Simulation summary

- a-HfO₂ (6.7 OH/nm²), C atom (in C5HF6O2; bonded to 3 F and C; one of 2 alike) of reacted hexafluoroacetylacetone (enol) (split into C5HF6O2 (on Hf) and H (on O)), θ = 0.84 nm⁻²: HSE06 ΔSCF on r²SCAN+rVV10 geometries (remark: not checked against measurements; one small patch, and a learned potential made the glass; other products may be lower) C 1s binding energy shift referenced to gas-phase 1,1,1,5,5,5-hexafluoro-2,4-pentanedione (C bonded to 3 F and C), mean over 2 such atoms -2.00 eV
- low-cristobalite SiO₂ (101) facet terminated by single silanols at 4.9/nm², C atom (in CH2Zn; bonded to 2 H and Zn) of the adsorbed product of the step O-ZnMe* + H → O-Zn(CH2)* + H2 (earlier: ZnMe2 binds at O-H and loses Me as CH4), θ = 0.61 nm⁻²: r²SCAN ΔSCF on r²SCAN+rVV10 geometries (remark: not checked against measurements; the product may have lower forms; less sure, as electrons probably drifted into a level that the hole pulls down; about the mean of a spin-split line) core-level C 1s binding-energy shift (relative to C bonded to 3 H and Zn in gaseous ZnMe2) 0.54 eV, final-state (screening) part of the C 1s shift (relative to C bonded to 3 H and Zn in gaseous ZnMe2) -0.54 eV